Calculated properties

Formula & Space group & Method & Remark & Energy of mixing from RbCN and CsCN in the Pmmn structure [meV/atom] \\
\hline
ordered Cs$_{0.5}$Rb$_{0.5}$CN & Pmm2 & HSE06 hybrid DFT & doubtful: the cell and its end members may not have kept one structure & 8.508 \\